With GGA-PBEsol, we obtain for HfSn₂GeN₄ (No. 8) a static εr of 23.

With LDA, we obtain for H₂AsPZrO₆ (No. 143) a static εr of 9.

Calculations on ZnBaOS (No. 186) with GGA-PBEsol yield a static εr of 12.

With GGA-PBEsol, we obtain for TlK₂RbBr₄ (No. 10) (ε_biax = +2.4% in the (001) plane) a static εr of 9.

With GGA-PBEsol, we obtain for Sr3Ca3SnS8 (R-3m) (-3% uniaxial strain along [11-20]) (remark: doubtful) a static εr of 11.

Calculations on ZnMg₃CdS₂Te₃ (No. 8) with GGA-PBEsol (remark: doubtful) yield a static εr of 9.

Calculations on CaMgO₂ (No. 166) ((0001) biaxial strain, ε∥ = -2.4%, ε⊥ = 0) with r²SCAN yield a static εr of 11.

With r2SCAN+D3(BJ), we obtain for Sb3AsO4F4 (P1) (remark: doubtful: it relaxed to a cell whose proportions differ from the given one's by over 8%) a static εr of 7.

With GGA-PBEsol, we obtain for BiIr₂Zr₂Sb (No. 115) (remark: doubtful) a static εr of 24.

Calculations on GaAgCl₃Br (No. 1) with GGA-PBEsol yield a static εr of 5.

With r2SCAN+D3(BJ), we obtain for tetragonal NbYO₄ (No. 88) (under uniaxial strain of +1.5% in the [001] direction) a static εr of 18.

In experiments on unstrained KNbO3 (perovskite, Amm2), the static permittivity is 700 (298 K). With r²SCAN, we obtain for KNbO3 (Amm2) (+2.25% shear strain between [001] and [100]) a static εr of 49.